First-principles data

We ran DD-r2SCAN on the (H_i–Se_Si) defect complex in silicon (lowest-energy configuration for each charge state) and found that its elastic dipole P at charge 0, with P_ij = P δ_ij (positive for expansion of the host) is 5.3 eV.
We ran DFT-HSE06 on a Cr_i center in gallium arsenide (minimum-energy geometry along the jump path) (remark: the same calculation in r2SCAN missed its lab check) and found that its isotropic elastic dipole in charge state +1 with the Fermi level at the VBM (positive for lattice expansion) is 6.3 eV.